DFT results

At the r2SCAN level, BaPdTl (C2/m) shows a mean atomic volume of 29 Å^3/atom.
According to r2SCAN+rVV10, a (110) slab of cubic YPtBi (yttrium platinum bismuth) (F-43m) has a surface formation energy of 1.3 J/m².